Computed values

Crystal  Space group  System  Method  Remark  Result
cubic titanium(III) nitride (TiN)  Fm-3m  stretched along [111] with all other stress components relaxed to a constant 4 GPa hydrostatic pressure, stress and strain in excess of their hydrostatic values  r2SCAN  -  stiffness of the softest long-wavelength acoustic wave (at 15% tensile strain) 65.6 GPa
cubic elemental silicon (Si)  Fd-3m  relaxed shear on the (111) plane in the [11-2] direction at a fixed hydrostatic pressure of −2 GPa, stress and strain measured from equilibrium at that pressure  r2SCAN  -  stiffness of the softest long-wavelength acoustic wave (at 28% shear strain) 11.8 GPa
cubic indium monophosphide (InP)  F-43m  strained along the (111) plane normal, no lateral cell relaxation  r2SCAN  -  stiffness of the softest long-wavelength acoustic wave (at 15% tensile strain) 9.0 GPa
cubic metallic rhodium (Rh)  Fm-3m  compressed along the [111] axis, cell otherwise free to relax  r2SCAN  run without spin, though a magnetic state lies lower at the highest stress  stiffness of the softest long-wavelength acoustic wave (at 8% compressive strain) 86.8 GPa; stiffness of the softest long-wavelength acoustic wave (at 10% compressive strain) 58.9 GPa
tetragonal moly disilicide (MoSi2)  I4/mmm  C11b structure, (010)[100] shear, all other stress components relaxed  r2SCAN  past the first instability in r2SCAN  stiffness of the softest long-wavelength acoustic wave (at 17.5% shear strain) 86.8 GPa; stiffness of the softest long-wavelength acoustic wave (at 21% shear strain) -2166.2 GPa; stiffness of the softest long-wavelength acoustic wave (at 24.5% shear strain) 15.0 GPa
cubic nickel monoaluminide (NiAl)  Pm-3m  constant hydrostatic P = −2 GPa, tension ∥ [111], other σij relaxed, σ and ε referenced to the state under P alone  r2SCAN  past the first instability in r2SCAN  stiffness of the softest long-wavelength acoustic wave (at 12.5% tensile strain) 16.3 GPa; stiffness of the softest long-wavelength acoustic wave (at 15% tensile strain) 12.5 GPa; stiffness of the softest long-wavelength acoustic wave (at 17.5% tensile strain) 9.0 GPa
Ta  Im-3m  in biaxial tension in (111), equal strains in the plane, free along its normal  r2SCAN  -  stiffness of the softest long-wavelength acoustic wave (at 4% biaxial strain) 32.2 GPa; stiffness of the softest long-wavelength acoustic wave (at 6% biaxial strain) 26.2 GPa
hexagonal gallium mononitride (GaN)  P63mc  wurtzite, (11-20)[0001] shear, all other stress components relaxed  r2SCAN  -  stiffness of the softest long-wavelength acoustic wave (at 21% shear strain) 46.0 GPa; stiffness of the softest long-wavelength acoustic wave (at 31.5% shear strain) 1.2 GPa
cubic carbon (C)  Fd-3m  shear plane (111), shear direction [11-2], remaining stresses zero  r2SCAN  -  stiffness of the softest long-wavelength acoustic wave (at 28% shear strain) 97.2 GPa
cubic cobalt disilicide (CoSi2)  Fm-3m  fluorite phase, under isotropic tensile stress  r2SCAN  -  stiffness of the softest long-wavelength acoustic wave (at 12% mean linear strain) 18.1 GPa
cubic gallium monoarsenide (GaAs)  F-43m  shear plane (111), shear direction [11-2], remaining stresses zero  r2SCAN  -  stiffness of the softest long-wavelength acoustic wave (at 28% shear strain) 6.4 GPa
cubic molybdenum (Mo)  Im-3m  constant hydrostatic P = −2 GPa, tension ∥ [100], other σij relaxed, σ and ε referenced to the state under P alone  r2SCAN  -  stiffness of the softest long-wavelength acoustic wave (at 12.5% tensile strain) 11.1 GPa
monoclinic hafnium dioxide (HfO2)  P21/c  baddeleyite-type, a < b < c setting, β = 100°, isotropic in-plane tensile strain in (010), stress-free along the normal  r2SCAN  past the first instability in r2SCAN  stiffness of the softest long-wavelength acoustic wave (at 5% biaxial strain) -7.1 GPa; stiffness of the softest long-wavelength acoustic wave (at 6% biaxial strain) -115.3 GPa
Ir  Fm-3m  in biaxial tension in (100), equal strains in the plane, free along its normal  r2SCAN  past the first instability in r2SCAN  stiffness of the softest long-wavelength acoustic wave (at 8% biaxial strain) 52.4 GPa; stiffness of the softest long-wavelength acoustic wave (at 10% biaxial strain) -8.7 GPa
HfN  Fm-3m  in tension along [100], other stresses relaxed  r2SCAN  past the first instability in r2SCAN  stiffness of the softest long-wavelength acoustic wave (at 8.8% tensile strain) 55.6 GPa
RuAl  Pm-3m  in uniaxial strain normal to (110), lateral lattice held  r2SCAN  run without spin, though a magnetic state lies lower at the highest stress  stiffness of the softest long-wavelength acoustic wave (at 12% tensile strain) 51.2 GPa; stiffness of the softest long-wavelength acoustic wave (at 15% tensile strain) 37.9 GPa